Simulation summary

Calculations on the (010) ordered Ge₀.₅Si₀.₅O₂ surface (Cmmm) (6.1 Å thick film) with MS2 (remark: doubtful: it includes the strain energy of another functional's geometry) yield a surface energy of 0.95 J m⁻².
With SevenNet-0 (machine-learned potential), we obtain for the (001) rocksalt zirconium(III) nitride surface (Fm3̄m) (13.7 Å thick film) a surface energy of 1.06 J m⁻².
Calculations on the (010) Cl₄MnNa₂ surface (Pbam) (11.8 Å thick film) with CHGNet 0.3.0 (machine-learned potential) yield a surface energy of 0.18 J m⁻².
Calculations on the (112̄0) ordered Ga₀.₅Al₀.₅N surface (R3m) (6.3 Å thick film) with GGA-PBE (remark: doubtful: it includes the strain energy of another functional's geometry) yield a surface energy of 2.00 J m⁻².
With GGA-PBEsol, we obtain for the (100) CoRu₃ surface (Imm2) (5.3 Å thick film) a surface energy of 3.50 J m⁻².
With WC, we obtain for the (110) L21 Fe₂SnTi surface (6.3 Å thick film) (remark: doubtful: it includes the strain energy of another functional's geometry) a surface energy of 2.31 J m⁻².
With PET-OMAD-S (machine-learned potential), we obtain for the (010) copper dialuminide surface (Cmmm) (11.6 Å thick film) a surface energy of 1.20 J m⁻².
Calculations on the (11-20) surface of anti-CdCl2-type Cs2O (R-3m) (4.1 Å film) with SCAN (remark: doubtful: it includes the strain energy of another functional's geometry) yield a surface energy of 0.18 J m⁻².
With GGA-PBEsol, we obtain for the (010) NbW surface (Cmmm) (6.8 Å thick film) a surface energy of 3.05 J m⁻².
With r²SCAN, we obtain for the (110) niobium monophosphide surface (I4₁md) (8.2 Å thick film) a surface energy of 2.26 J m⁻².
With GGA-PBEsol, we obtain for the (112̄0) ordered Hf₀.₂₅Zr₀.₇₅ surface (P6̄m2) (7.9 Å thick film) a surface energy of 1.88 J m⁻².
With GGA-PBE, we obtain for the (101̄1) trigonal tellurium surface (P3₂21) (8.4 Å thick film) a surface energy of 0.27 J m⁻².